When MoO2Cl2 adsorbed on a full inhibitor layer of aniline (bound by aniline → C6H6N* + ½ H2; 2.0 per nm²), less one molecule per cell, on clean Co(0001) (in-plane cell area 1.47 nm²) is calculated with optB88-vdW//r2SCAN+rVV10 (remark: not checked against measurements), the non-dissociative adsorption energy (negative if bound) is -2.71 eV.
We ran r2SCAN+rVV10 on trichloro(cyclopentadienyl)hafnium adsorbed on dimerized Si(100)-(2×1) surface saturated with one H atom per dimer atom (in-plane cell area 1.18 nm²) (remark: not checked against measurements) and found that its non-dissociative adsorption energy (negative if bound) is -0.47 eV.
We ran r2SCAN+rVV10 on HfCl4 adsorbed on a full inhibitor layer of diethyl disulfide (bound by Et2S2 → 2 C2H5S*; 2.7 per nm²) on clean W(110) (in-plane cell area 1.48 nm²) (remark: not checked against measurements) and found that its non-dissociative adsorption energy (negative if bound) is -0.45 eV.
When MoO2Cl2 adsorbed on a full inhibitor layer of diethyl sulfide (bound by Et2S → C2H5S* + C2H5*; 2.2 per nm²), less one molecule per cell, on clean TiN(100) (in-plane cell area 1.78 nm²) is calculated with optB88-vdW//r2SCAN+rVV10 (remark: not checked against measurements), the non-dissociative adsorption energy (negative if bound) is -4.03 eV.
We ran r2SCAN+rVV10 on (dimethylamino)trimethylsilane adsorbed on hydroxylated (0001) face of hexagonal wurtzite ZnO with OH in bridging positions at 5.6 groups per nm² (in-plane cell area 1.08 nm²) (remark: not checked against measurements; includes a rearrangement of the surface; the polar slab has an unscreened field) and found that its non-dissociative adsorption energy (negative if bound) is -1.01 eV.
We ran optB88-vdW//r2SCAN+rVV10 on (cyclopentadienyl)tris(dimethylamido)hafnium adsorbed on a full inhibitor layer of ethanol (bound by EtOH → C2H5O* + ½ H2; 4.7 per nm²), less one molecule per cell, on clean Cu(111) (in-plane cell area 1.48 nm²) (remark: not checked against measurements; the inhibitors move aside, over an unknown barrier) and found that its non-dissociative adsorption energy (negative if bound) is -1.03 eV.
We ran r2SCAN+rVV10 on MoO2Cl2 adsorbed on a full inhibitor layer of (dimethylamino)trimethylsilane (bound by SiMe3(NMe2) + H* → SiC3H9* + C2H7N; 2.7 per nm²), less one molecule per cell, on amorphous Al2O3 with 7.2 OH/nm² (in-plane cell area 1.11 nm²) (remark: not checked against measurements; one patch of a glass that a learned potential made; the slab has a lower form) and found that its non-dissociative adsorption energy (negative if bound) is -1.44 eV.
When (cyclopentadienyl)tris(dimethylamido)hafnium adsorbed on a full inhibitor layer of methanesulfonic acid (bound by MeSO3H → CH3SO3* + ½ H2; 5.7 per nm²), less one molecule per cell, on clean Ru(0001) (in-plane cell area 1.57 nm²) is calculated with rev-vdW-DF2//r2SCAN+rVV10 (remark: not checked against measurements), the non-dissociative adsorption energy (negative if bound) is -0.57 eV.
We ran optB88-vdW//r2SCAN+rVV10 on trimethylgallium adsorbed on clean Mo(110) (in-plane cell area 1.12 nm²) (remark: not checked against measurements; a lower, reacted state exists) and found that its non-dissociative adsorption energy (negative if bound) is -1.59 eV.
We ran ωB97M-V//r2SCAN+rVV10 on tris(tert-butoxy)(hydroxy)silane adsorbed on amorphous Si3N4 with surface densities of 4.3 NH2 and 4.3 NH per nm² (in-plane cell area 1.16 nm²) (remark: not checked against measurements; crowded by its periodic images; one patch of a glass that a learned potential made; the slab has a lower form) and found that its non-dissociative adsorption energy (negative if bound) is -1.52 eV.
We ran r2SCAN+rVV10 on (cyclopentadienyl)trimethoxohafnium adsorbed on a full inhibitor layer of bis(dimethylamino)dimethylsilane (bound by SiMe2(NMe2)2 + H* → SiC4H12N* + C2H7N; 1.7 per nm²), less one molecule per cell, on amorphous HfO2 with 6.7 OH/nm² (in-plane cell area 1.19 nm²) (remark: not checked against measurements; one patch of a glass that a learned potential made) and found that its non-dissociative adsorption energy (negative if bound) is -2.04 eV.
We ran HSE06-D3(BJ)//r2SCAN+rVV10 on MoF6 adsorbed on 4H-SiC(0001) with each outermost Si atom capped by a single OH (in-plane cell area 0.98 nm²) (remark: not checked against measurements; an electron probably moves on adsorption; its electronic state is in doubt; on the hexagonally stacked one of this polytype's two terraces) and found that its non-dissociative adsorption energy (negative if bound) is -0.27 eV.
We ran ωB97M-V//r2SCAN+rVV10 on bis(ethylcyclopentadienyl)ruthenium adsorbed on AlN(0001), with NH2 on three in four of the top Al atoms and NH3 on the rest (1.00 nm² cell) (remark: not checked against measurements; crowded by its periodic images; the polar slab has an unscreened field) and found that its non-dissociative adsorption energy (negative if bound) is -0.94 eV.
We ran optB88-vdW//r2SCAN+rVV10 on butanethiol adsorbed on methylated a-SiO2 slab modeling SiOCH, bearing 2.8 Si-CH3 groups and 1.4 OH groups per nm² (in-plane cell area 1.45 nm²) (remark: not checked against measurements; one patch of a glass that a learned potential made; the slab may have a lower form) and found that its non-dissociative adsorption energy (negative if bound) is -0.96 eV.
We ran rev-vdW-DF2//r2SCAN+rVV10 on bis(ethylcyclopentadienyl)ruthenium adsorbed on a full inhibitor layer of acetic acid (bound by AcOH + OH* → C2H3O2* + H2O; 3.9 per nm²), less one molecule per cell, on amorphous Ta2O5 with 4.7 OH/nm² (in-plane cell area 1.27 nm²) (remark: not checked against measurements; includes a rearrangement of the surface; one patch of a glass that a learned potential made; the slab has a lower form) and found that its non-dissociative adsorption energy (negative if bound) is -1.23 eV.
We ran HSE06-D3(BJ)//r2SCAN+rVV10 on MoO2Cl2 adsorbed on a full inhibitor layer of butylphosphonic acid (bound by BuPO3H2 + OH* → PC4H10O3* + H2O; 3.4 per nm²), less one molecule per cell, on model native oxide of Mo: a-MoO3, 4.1 OH nm⁻² (in-plane cell area 1.46 nm²) (remark: not checked against measurements; one patch of a glass that a learned potential made; the reference layer relaxed to a lower form) and found that its non-dissociative adsorption energy (negative if bound) is -0.82 eV.